Computed values

According to DFT-r2SCAN, a (010)-oriented perovskite SrIrO3 surface [Pnma, No. 62] (terminated by a half layer of Ir over O) has a tensile surface stress averaged over directions of -1.0 N/m. At the DFT-r2SCAN level, a (101)-oriented ErPdSn surface [Pnma, No. 62] (terminated by Er2PdSn over PdSn) shows a tensile surface stress averaged over directions of 0.5 N/m. At the r2SCAN+rVV10 level, a (20-1)-oriented Sn2GeF8 surface [C2/m, No. 12] (terminated by F over F and 2 F) shows a tensile surface stress averaged over directions of 0.3 N/m. At the DFT-r2SCAN level, a (010)-oriented VRh2Zn surface [Pmmm, No. 47] (terminated by a half layer of Rh over Zn) shows a tensile surface stress averaged over directions of 2.3 N/m.